Calculated properties

According to r2SCAN, Hf$_{4}$TeSe$_{3}$ (C2) (under biaxial strain of -0.8% in the (010) plane) has an energy relative to the unstrained cell of 1.966 meV/atom and a mean in-plane stress, positive in tension of -1.951 GPa. According to LDA, Ba3HfZr2As6 (C2/m) has a density of states within about 0.4 eV of the Fermi level of 0.233 states/eV per atom. According to SevenNet-l3i5 (machine-learned potential), NiRu$_{3}$Co$_{2}$ (Amm2) has a lowest optical phonon at the zone centre (negative if imaginary) of 74.24 cm⁻¹. At the PBEsol level, a 2D sheet of CdSn$_{5}$O$_{6}$ (biaxially strained in plane by -0.8%) shows an energy relative to the unstrained cell of 1.120 meV/atom and a mean in-plane stress, positive in tension of -0.454 N/m.